* cubic C in Fd-3m, Pd_C, q = +2: r2SCAN d_Pd–C (4 nearest C) 1.85 Å, Pd–C stretching force constant for the 4 nearest C neighbors 25.1 eV/Å²
* AlN (wurtzite), Mg content 16.7% and Hf content 16.7% of cation sites, fully relaxed, single Al32Mg8Hf8N48 SQS, single domain: r²SCAN+rVV10 (remark: not checked against measurements) piezoelectric constant e33 2.37 C m⁻², piezoelectric constant e31 -0.68 C m⁻², piezoelectric constant e15 -0.28 C m⁻², effective piezoelectric stress coefficient e31,f of a clamped film -1.93 C m⁻²
* Σ27 (115)[1-10] symmetric tilt grain boundary in fluorite CoSi2: r2SCAN (remark: may include another fault beside the boundary; a lower structure may exist) radius of the largest sphere that contains no nucleus 2.33 Å
* quartz (SiO2) in P3221, C_O–Zr_Si, charge +2, C1 symmetry, local vibrational mode: the only one, mainly a stretch of O-C: r2SCAN fraction of the mode's kinetic energy localized on the defect's C atom 0.62, fractional contribution to the kinetic energy of the mode from one oxygen atom located 1.27 Å from the defect carbon 0.37, angle between the c axis and the displacement of the defect C atom 41 degrees
* amorphous 2:2:1 indium-gallium-zinc oxide, Zn atom (bonded to 4 O; 3.98 Å from the defect) at interstitial H (charge +1; as a hydroxyl; nearest metals Ga at 2.5 Å, In at 2.7 Å, Ga at 2.8 Å, Zn at 2.8 Å and In at 2.9 Å): LAK on r²SCAN geometries (remark: such values missed their lab check; a learned potential made the glass) nuclear quadrupole coupling constant C_Q of ⁶⁷Zn -14.8 MHz
* dissociation of adsorbed CH3CH(CH)OH into adsorbed CH3C(CH)OH and H on Rh(111): r²SCAN+rVV10//rev-vdW-DF2 (remark: the same calculation in rev-vdW-DF2 missed its lab check; the slab's lower magnetic state isn't used) activation barrier relative to the adsorbed reactant 0.50 eV
* SiO2 on diamond(111), C atom (bonded to 1 O at 1.42 Å and 3 C at 1.54 to 1.55 Å; 0.7 Å into the diamond from the interface) in a stack: HSE06 (remark: one small model of the interface) ground-state intrinsic atomic orbital (IAO) charge on the carbon atom 0.21 e
* wurtzite AlN with Sc on 33.3% of the cation sites, (0001) film at +3% biaxial strain, one quasi-random Al32Sc16N48 cell: PBEsol (remark: not checked against measurements) ε11^S (static, ⊥ c) 10.44, static k value along c at fixed strain 18.51
* amorphous Al2O3 film surface with an areal OH density of 7.2/nm², reaction MoCl5 → MoCl5* (between the inhibitors) at a full inhibitor layer of bis(dimethylamino)dimethylsilane (bound by SiMe2(NMe2)2 + H* → SiC4H12N* + C2H7N; 1.8 per nm²), 1.11 nm² surface unit cell: rev-vdW-DF2//r²SCAN+rVV10 (remark: not checked against measurements; one patch of a glass that a learned potential made; the slab has a lower form; the top may be a constrained point on the way into the layer) energy of the transition state with respect to the separated reactants -0.35 eV, reaction barrier from the adsorbed state 0.27 eV
* c-BN, B_i, charge +2, spin 1/2, about C3v symmetry, nucleus: N with 5 B at 1.48 to 1.71 Å, 1.48 Å from the atom with the most spin, mean of 3 alike: r²SCAN on HSE06 geometries (remark: this charge is never the stable one) ¹⁴N quadrupole coupling constant e²qQ/h -1.12 MHz, N↑ − N↓ in the atom's Voronoi cell 0.040 electrons
* otherwise Br-covered Si(001)-2×1, reaction SiH3CH3(g) → SiH2CH3* + H* (dissociative adsorption) at the two atoms of one dimer (bare Si and bare Si), 2.36 nm² cell: RPBE//r²SCAN+rVV10 (remark: r2SCAN+rVV10 missed its lab check on barriers) energy barrier measured from the adsorbed state 0.30 eV, ETS − E(separated reactants) 0.29 eV, reverse activation barrier Ea(rev) 1.80 eV
* the product complex of the gas-phase ligand exchange Zn(CH3)2 + AlH3 → ZnH(CH3) + AlH2(CH3), singlet: ωB97X-D3(BJ) Zn–C distance (bond broken in the reaction) 3.86 Å, Mayer bond index of the Zn-C bond that the reaction cleaves 0.00, Al–H distance (bond broken in the reaction) 1.74 Å, Mayer bond index of the Al-H bond that the reaction cleaves 0.47, separation of the zinc and hydrogen atoms between which the reaction forms a bond 1.75 Å, Mayer bond order of the new Zn–H bond made by the reaction 0.49